Calculated properties

## AsSiV<sub>6</sub> (F4<sub>1</sub>32, No. 210)
linear response in r2SCAN results
EPC constant λ: 0.96

## H<sub>2</sub>LiPd (I4<sub>1</sub>/amd, No. 141)
linear response in PBEsol results
EPC constant λ: 0.40

## CMo<sub>2</sub>N<sub>3</sub>Ti<sub>2</sub> (P6<sub>3</sub>/mmc, No. 194), spin-orbit: if heavy
linear response in r2SCAN results
EPC constant λ: 0.44

## C<sub>4</sub>NNb<sub>5</sub> (C2/m, No. 12)
linear response in PBEsol results
EPC constant λ: 0.94